Computed values

transition-state theory with Eckart tunneling on r²SCAN-D4//ωB97X-D3(BJ) gives the gas-phase formation of ZrH2Cl2 and SiH3Cl from ZrHCl3 and SiH4 via ligand exchange (remark: not checked against measurements) a log10 rate constant (cm3 molecule-1 s-1, 100 °C, high-P limit) of -27.4, a log10 rate constant (cm3 molecule-1 s-1, 200 °C, high-P limit) of -24.4, a log10 rate constant (cm3 molecule-1 s-1, 300 °C, high-P limit) of -22.4 and a log10 rate constant (cm3 molecule-1 s-1, 400 °C, high-P limit) of -21.1.
transition-state theory with Eckart tunneling on PW6B95-D3(BJ)//ωB97X-D3(BJ) predicts that the homogeneous gas-phase silylation step NbBr5 + SiH2Cl2 → Nb(SiHCl2)Br4 + HBr (remark: not checked against measurements) has a log10 rate constant (cm3 molecule-1 s-1, 100 °C, high-P limit) of -30.8, a log10 rate constant (cm3 molecule-1 s-1, 200 °C, high-P limit) of -27.5, a log10 rate constant (cm3 molecule-1 s-1, 300 °C, high-P limit) of -25.3 and a log10 rate constant (cm3 molecule-1 s-1, 400 °C, high-P limit) of -23.7.
transition-state theory with Eckart tunneling on PW6B95-D3(BJ)//ωB97X-D3(BJ) gives the gas-phase reaction CH3C(O)OH + SiCl(OSiH3)3 → HCl + Si(OSiH3)3(OC(O)(CH3)) (second reactant: a molecular model of a chloride; surface modeled: silica) (remark: not checked against measurements) a log10 rate constant (cm3 molecule-1 s-1, 100 °C, high-P limit) of -25.9, a log10 rate constant (cm3 molecule-1 s-1, 200 °C, high-P limit) of -23.8, a log10 rate constant (cm3 molecule-1 s-1, 300 °C, high-P limit) of -22.4 and a log10 rate constant (cm3 molecule-1 s-1, 400 °C, high-P limit) of -21.4.
transition-state theory with Eckart tunneling on PBE0-D3(BJ)//ωB97X-D3(BJ) gives the gas-phase oxygen transfer Ir(EtCp)(CO) + N2O → IrO(EtCp)(CO) + N2 (remark: the same calculation in ωB97M-V missed its lab check on rates; needs a change of spin, so may be far slower; another path, which needs no crossing of spins, may set the rate; overstated, as the saddle lies below the reactants; strong spin-orbit coupling is left out; a far lower saddle may exist) a log₁₀ k∞ at 100 °C (singlet PES, k∞ in cm³ molec⁻¹ s⁻¹) of -13.3, a log₁₀ k∞ at 200 °C (singlet PES, k∞ in cm³ molec⁻¹ s⁻¹) of -13.7, a log₁₀ k∞ at 300 °C (singlet PES, k∞ in cm³ molec⁻¹ s⁻¹) of -13.9 and a log₁₀ k∞ at 400 °C (singlet PES, k∞ in cm³ molec⁻¹ s⁻¹) of -14.0.
transition-state theory with Eckart tunneling on CCSD(T)//ωB97X-D3(BJ) predicts that the gas-phase oxidative addition RhH(CO)3 + Si2H6 → RhH(SiH3)2(CO)3 (remark: the same calculation in ωB97M-V missed its lab check on rates; may be far slower at low pressure; its basis overbinds saddles with such heavy atoms, so the barrier is probably too low) has a log10 rate constant (cm3 molecule-1 s-1, 100 °C, high-P limit) of -17.6, a log10 rate constant (cm3 molecule-1 s-1, 200 °C, high-P limit) of -16.9, a log10 rate constant (cm3 molecule-1 s-1, 300 °C, high-P limit) of -16.5 and a log10 rate constant (cm3 molecule-1 s-1, 400 °C, high-P limit) of -16.1.
transition-state theory with Eckart tunneling on PW6B95-D3(BJ)//ωB97X-D3(BJ) gives the gas-phase protolysis MoHCp(CO)3 + HCl → MoHCl(CO)3 + CpH (remark: the same calculation in ωB97M-V missed its lab check on rates) a log10 rate constant (cm3 molecule-1 s-1, 100 °C, high-P limit) of -34.0, a log10 rate constant (cm3 molecule-1 s-1, 200 °C, high-P limit) of -29.5, a log10 rate constant (cm3 molecule-1 s-1, 300 °C, high-P limit) of -26.6 and a log10 rate constant (cm3 molecule-1 s-1, 400 °C, high-P limit) of -24.5.
transition-state theory with Eckart tunneling on PBE0-D3(BJ)//ωB97X-D3(BJ) predicts that the gas-phase abstraction Co(Me-amd)2 + OH → Co(CH3NC(CH2)NCH3)(Me-amd) + H2O (Me-amd: N,N'-dimethylacetamidinate) (remark: not checked against measurements; overstated, as the saddle lies below the reactants) has a log10 rate constant (cm3 molecule-1 s-1, 100 °C, high-P limit) of -9.3, a log10 rate constant (cm3 molecule-1 s-1, 200 °C, high-P limit) of -9.2, a log10 rate constant (cm3 molecule-1 s-1, 300 °C, high-P limit) of -9.3 and a log10 rate constant (cm3 molecule-1 s-1, 400 °C, high-P limit) of -9.5.
transition-state theory with Eckart tunneling on ωB97M-V//ωB97X-D3(BJ) predicts that the gas-phase ligand exchange MoO2Br2 + Ga(CH3)3 → MoO2(CH3)Br + Ga(CH3)2Br (remark: not checked against measurements; overstated, as the saddle lies below the reactants) has a log10 rate constant (cm3 molecule-1 s-1, 100 °C, high-P limit) of -16.5, a log10 rate constant (cm3 molecule-1 s-1, 200 °C, high-P limit) of -16.3, a log10 rate constant (cm3 molecule-1 s-1, 300 °C, high-P limit) of -16.1 and a log10 rate constant (cm3 molecule-1 s-1, 400 °C, high-P limit) of -16.0.
transition-state theory with Eckart tunneling on r²SCAN-D4//ωB97X-D3(BJ) gives the homogeneous gas-phase protolytic reaction between GeH3F and HF producing GeH2F2 and H2 (remark: the same calculation in ωB97M-V missed its lab check on rates) a log10 rate constant (cm3 molecule-1 s-1, 100 °C, high-P limit) of -27.6, a log10 rate constant (cm3 molecule-1 s-1, 200 °C, high-P limit) of -24.4, a log10 rate constant (cm3 molecule-1 s-1, 300 °C, high-P limit) of -22.3 and a log10 rate constant (cm3 molecule-1 s-1, 400 °C, high-P limit) of -20.8.
transition-state theory with Eckart tunneling on CCSD(T)//ωB97X-D3(BJ) gives the homogeneous gas-phase protolytic reaction between BBr(OH)2 and H2O producing B(OH)3 and HBr (remark: the same calculation in ωB97M-V missed its lab check on rates; its basis overbinds saddles with such heavy atoms, so the barrier is probably too low) a log10 rate constant (cm3 molecule-1 s-1, 100 °C, high-P limit) of -19.1, a log10 rate constant (cm3 molecule-1 s-1, 200 °C, high-P limit) of -17.9, a log10 rate constant (cm3 molecule-1 s-1, 300 °C, high-P limit) of -17.0 and a log10 rate constant (cm3 molecule-1 s-1, 400 °C, high-P limit) of -16.4.
transition-state theory with Eckart tunneling on PW6B95-D3(BJ)//ωB97X-D3(BJ) predicts that the gas-phase protolysis Ti(CH3)(NH2)Cp2 + NH3 → Ti(NH2)2Cp2 + CH4 (remark: the same calculation in ωB97M-V missed its lab check on rates) has a log10 rate constant (cm3 molecule-1 s-1, 100 °C, high-P limit) of -33.5, a log10 rate constant (cm3 molecule-1 s-1, 200 °C, high-P limit) of -29.2, a log10 rate constant (cm3 molecule-1 s-1, 300 °C, high-P limit) of -26.4 and a log10 rate constant (cm3 molecule-1 s-1, 400 °C, high-P limit) of -24.3.
transition-state theory with Eckart tunneling on CCSD(T)//ωB97X-D3(BJ) gives the homogeneous gas-phase protolytic reaction between Al(CH3)(NH2)Cl and NH3 producing Al(NH2)2Cl and CH4 (remark: the same calculation in ωB97M-V missed its lab check on rates) a log10 rate constant (cm3 molecule-1 s-1, 100 °C, high-P limit) of -18.7, a log10 rate constant (cm3 molecule-1 s-1, 200 °C, high-P limit) of -17.6, a log10 rate constant (cm3 molecule-1 s-1, 300 °C, high-P limit) of -16.8 and a log10 rate constant (cm3 molecule-1 s-1, 400 °C, high-P limit) of -16.2.